Calculated properties

crystal	symmetry	case	functional	Seebeck coefficient at 600 K and a carrier concentration of 1e+18 cm⁻³ [μV K⁻¹]	Seebeck coefficient at 600 K and a carrier concentration of 1e+19 cm⁻³ [μV K⁻¹]	Seebeck coefficient at 600 K and a carrier concentration of 1e+20 cm⁻³ [μV K⁻¹]	Seebeck coefficient at 600 K and a carrier concentration of 1e+21 cm⁻³ [μV K⁻¹]
Bi2Sn4Se7	C2/m, no. 12	holes in the valence band	HSE06 + SOC	-50	-46	1	48
Al(TeO3)F	P21/c, no. 14	holes in the valence band	HSE06 + SOC	722	523	327	147